Compound & Symmetry & Method & Mean atoms-in-molecules (AIM) charge on Zr [e] & Mean atoms-in-molecules (AIM) charge on Pd [e] & Mean atoms-in-molecules (AIM) charge on Pt [e] \\
\hline
Zr$_{2}$Pd$_{5}$Pt$_{5}$ & C2/m & DFT-r2SCAN & 1.91 & -0.17 & -0.59 \\